Q: What does MACE-MPA-0 (machine-learned potential) give for Pd8AuSn2 (Immm)?
A: The volume per atom is 17.1 Å^3/atom.

Task: estimate the r2SCAN result for Mg2CdHgTe4 (I-4).
Answer: volume per atom 34.5 Å^3/atom

Task: estimate the PET-OMAD-S (machine-learned potential) result for W₃MoC₄ (P6̄m2).
Answer: volume per atom 10.3 Å^3/atom

Task: estimate the r2SCAN result for Ru3Ga2Al (Cmmm).
Answer: volume per atom 13.4 Å^3/atom

Q: What does r2SCAN give for Zn4InPbSi2As8 (Amm2)?
A: The volume per atom is 23.5 Å^3/atom.

Task: estimate the PET-OMAD-S+D3(BJ) (machine-learned potential) result for Ca₂MnRe₃O₁₆ (Cm).
Answer: volume per atom 15.0 Å^3/atom

Task: estimate the PET-OMat-S (machine-learned potential) result for CoAlGe (P4/nmm).
Answer: volume per atom 15.0 Å^3/atom

Task: estimate the r2SCAN+D3(BJ) result for In₈Te₂Se₃S₃ (Cm).
Answer: volume per atom 30.1 Å^3/atom